Simulation summary

When a Ga atom (bonded to 4 O; 3.65 Å from the defect) at an O vacancy (charge 0; the missing O was bonded to 3 In; nearest metals In at 1.5 Å, In at 2.1 Å, In at 2.5 Å, Zn at 2.8 Å and Zn at 3.3 Å) in amorphous indium gallium zinc oxide with an atomic ratio of In:Ga:Zn = 4:2:3 is calculated with HSE06 on r²SCAN geometries (remark: such values missed their lab check; a learned potential made the glass), the quadrupole coupling C_Q of ⁷¹Ga is 17.0 MHz. We ran LAK on r²SCAN geometries on a Ga atom (bonded to 4 O; to 5 O without the defect; 3.14 Å from the defect) at an O vacancy holding two H (charge 0; as two H on metals; the missing O was bonded to 3 Ga; nearest metals Ga at 1.7 Å, Ga at 1.9 Å, Ga at 2.1 Å, Ga at 2.9 Å and Ga at 3.2 Å) in amorphous Ga2O3 (remark: such values missed their lab check; a learned potential made the glass) and found that its quadrupole coupling C_Q of ⁷¹Ga is 21.6 MHz. We ran LAK on r²SCAN geometries on a Ga atom (bonded to 4 O; 3.22 Å from the defect) at interstitial H (charge +1; as a hydroxyl; nearest metals Zn at 2.5 Å, In at 2.6 Å, Ga at 2.9 Å, Zn at 2.9 Å and Zn at 3.1 Å) in a-InGaZnO4 cooled at a rate of 3 × 10¹² K/s (remark: such values missed their lab check; a learned potential made the glass; includes a lasting rearrangement of the glass) and found that its quadrupole coupling C_Q of ⁷¹Ga is -13.2 MHz. We ran r²SCAN with semicore states on a Ga atom (bonded to 4 O at 1.83 to 1.89 Å) (the 3rd highest in coupling of 3 such) in amorphous indium gallium zinc oxide with an atomic ratio of In:Ga:Zn = 1:4:1 (melt-quench model no. 2, without defects) (remark: such values missed their lab check; a learned potential made the glass) and found that its quadrupole coupling C_Q of ⁷¹Ga is -5.8 MHz. We ran HSE06 on r²SCAN geometries on a Ga atom (bonded to 4 O; 3.50 Å from the defect) at interstitial H (charge -1; as a hydroxyl; nearest metals Ga at 2.3 Å, Ga at 2.4 Å, Ga at 2.4 Å, Ga at 2.9 Å and Ga at 3.0 Å) in a-GaZnO (Ga:Zn = 5:1) (remark: such values missed their lab check; a learned potential made the glass; metals trap two of the electrons, and in HSE06 such forms are almost never as stable as charge +1) and found that its quadrupole coupling C_Q of ⁷¹Ga is 34.9 MHz. We ran r2SCAN on a Ga atom (bonded to 5 O; 3.37 Å from the defect) at an O vacancy holding one H (charge -1; as H on metal; the missing O was bonded to 1 Ga and 2 Zn; nearest metals Zn at 1.6 Å, Ga at 1.6 Å, Zn at 2.2 Å, Zn at 2.6 Å and In at 3.3 Å) in amorphous In-Ga-Zn oxide (In:Ga:Zn = 2:1:1) (remark: such values missed their lab check; a learned potential made the glass; the structure isn't a minimum in HSE06; it may ionize in a larger cell; metals trap two of the electrons, and in HSE06 such forms are almost never as stable as charge +1) and found that its quadrupole coupling C_Q of ⁷¹Ga is 14.0 MHz and its field-gradient asymmetry η is 0.45. We ran LAK on r²SCAN geometries on a Ga atom (bonded to 6 O; to 5 O without the defect; 3.67 Å from the defect) at an O vacancy holding one H (charge -1; as H on metal; the missing O was bonded to 3 Ga; nearest metals Ga at 1.4 Å, Zn at 2.0 Å, Ga at 2.3 Å, Zn at 3.0 Å and Ga at 3.2 Å) in amorphous indium gallium zinc oxide with an atomic ratio of In:Ga:Zn = 1:2:1 (remark: such values missed their lab check; a learned potential made the glass; metals trap two of the electrons, and in HSE06 such forms are almost never as stable as charge +1) and found that its quadrupole coupling C_Q of ⁷¹Ga is 16.3 MHz. We ran LAK on r²SCAN geometries on a Ga atom (bonded to 5 O; 3.93 Å from the defect) at an O vacancy holding one H (charge -1; as H on metal; the missing O was bonded to 3 In and 1 Ga; nearest metals In at 2.0 Å, Ga at 2.1 Å, In at 2.5 Å, In at 3.3 Å and In at 3.6 Å) in a-InGaO (In:Ga = 3:1) (remark: such values missed their lab check; a learned potential made the glass; it may ionize in a larger cell; metals trap two of the electrons, and in HSE06 such forms are almost never as stable as charge +1; includes a lasting rearrangement of the glass) and found that its quadrupole coupling C_Q of ⁷¹Ga is -8.1 MHz. We ran r2SCAN on a Ga atom (neighbours O at 1.82, 1.83, 1.85 and 1.92 Å; nearest metal Ga at 2.80 Å; 2.62 Å from the defect) at interstitial H (charge +1; as a hydroxyl; nearest metals Ga at 2.4 Å, Ga at 2.6 Å, In at 2.7 Å, Ga at 2.9 Å and Ga at 3.6 Å) in amorphous In-Ga oxide (In:Ga = 1:5) (remark: such values missed their lab check; a learned potential made the glass) and found that its quadrupole coupling C_Q of ⁷¹Ga is 20.1 MHz and its field-gradient asymmetry η is 0.42. We ran HSE06 on r²SCAN geometries on a Ga atom (bonded to 4 O; 2.32 Å from the defect) at an O vacancy holding one H (charge +1; as H on metal; the missing O was bonded to 3 Ga; nearest metals Ga at 1.8 Å, Ga at 2.0 Å, Ga at 2.3 Å, Ga at 3.3 Å and Zn at 3.4 Å) in a-GaZnO (Ga:Zn = 2:1) (remark: such values missed their lab check; a learned potential made the glass; the sign means little, as η is near 1) and found that its quadrupole coupling C_Q of ⁷¹Ga is 27.8 MHz. When a Ga atom (neighbours O at 1.88, 1.91, 1.92 and 2.04 Å; H at 1.74 Å; nearest metal Zn at 2.90 Å; 1.74 Å from the defect) at an O vacancy holding one H (charge +1; as H on metal; the missing O was bonded to 1 In, 1 Ga and 2 Zn; nearest metals Ga at 1.9 Å, Zn at 2.0 Å, In at 2.5 Å, Zn at 2.6 Å and Zn at 3.3 Å) in amorphous indium gallium zinc oxide with an atomic ratio of In:Ga:Zn = 1:1:4 is calculated with r2SCAN (remark: such values missed their lab check; a learned potential made the glass; the sign means little, as η is near 1), the quadrupole coupling C_Q of ⁷¹Ga is 25.1 MHz and the field-gradient asymmetry η is 0.93. When a Ga atom (bonded to 5 O; 2.84 Å from the defect) at interstitial H (charge -1; as H on metal; nearest metals In at 1.8 Å, In at 2.0 Å, Ga at 2.8 Å, In at 3.0 Å and In at 3.6 Å) in amorphous In-Ga oxide (In:Ga = 1:2) is calculated with r2SCAN (remark: such values missed their lab check; a learned potential made the glass; usually not the lowest form at this charge; includes a lasting rearrangement of the glass; the sign means little, as η is near 1), the quadrupole coupling C_Q of ⁷¹Ga is 16.6 MHz and the field-gradient asymmetry η is 0.90. We ran r2SCAN on a Ga atom (bonded to 5 O; 3.67 Å from the defect) at an O vacancy holding two H (charge 0; as two H on metals; the missing O was bonded to 1 In, 1 Ga and 2 Zn; nearest metals Ga at 1.8 Å, Zn at 1.8 Å, Zn at 2.5 Å, In at 2.9 Å and Zn at 3.5 Å) in amorphous In-Ga-Zn oxide (In:Ga:Zn = 1:3:6) (remark: such values missed their lab check; a learned potential made the glass; includes a lasting rearrangement of the glass) and found that its quadrupole coupling C_Q of ⁷¹Ga is -20.4 MHz and its field-gradient asymmetry η is 0.80. We ran HSE06 on r²SCAN geometries on a Ga atom (bonded to 4 O; 3.75 Å from the defect) at interstitial H (charge +1; as a hydroxyl; nearest metals Ga at 2.2 Å, Ga at 2.5 Å, Ga at 2.7 Å, In at 2.8 Å and Ga at 3.3 Å) in amorphous indium gallium zinc oxide with an atomic ratio of In:Ga:Zn = 2:2:1 (remark: such values missed their lab check; a learned potential made the glass) and found that its quadrupole coupling C_Q of ⁷¹Ga is -13.8 MHz. We ran r2SCAN on a Ga atom (bonded to 4 O at 1.80 to 1.92 Å) in amorphous indium gallium zinc oxide with an atomic ratio of In:Ga:Zn = 1:1:2 (melt-quench model no. 4, without defects) (remark: such values missed their lab check; a learned potential made the glass) and found that its quadrupole coupling C_Q of ⁷¹Ga is 17.2 MHz and its field-gradient asymmetry η is 0.70. When a Ga atom (bonded to 4 O; 2.74 Å from the defect) at interstitial H (charge -1; as a hydroxyl; nearest metals Zn at 2.3 Å, Zn at 2.3 Å, Zn at 2.5 Å, In at 2.6 Å and Ga at 2.7 Å) in amorphous In-Ga-Zn oxide (In:Ga:Zn = 5:1:6) is calculated with HSE06 on r²SCAN geometries (remark: such values missed their lab check; a learned potential made the glass; it may ionize in a larger cell; metals trap two of the electrons, and in HSE06 such forms are almost never as stable as charge +1; includes a lasting rearrangement of the glass), the quadrupole coupling C_Q of ⁷¹Ga is -9.9 MHz.